superlattice of alternating (110) layers of rock-salt MgO and ZnO, 1/1 periodicity in cation planes, stress-free P4/mmm structure, pseudocubic frame with a ≤ b by PBEsol on r2SCAN+rVV10 geometries (remark: not checked against measurements) => average magnesium Born charge along a 2.00 e, average Z*_bb(Mg) 2.00 e, mean Born effective charge Z*_cc of Mg 2.03 e, average zinc Born charge along a 2.36 e, average Z*_bb(Zn) 2.36 e, mean Born effective charge Z*_cc of Zn 2.35 e